* GaLiO4Si in Pna21: DFT (r2SCAN) ε_s 5.5
* PPbRbS4 in P212121: DFT (r2SCAN) refractive index for light polarized along the a axis 2.347, refractive index for light polarized along the b axis 2.271, n (E ∥ c) 2.010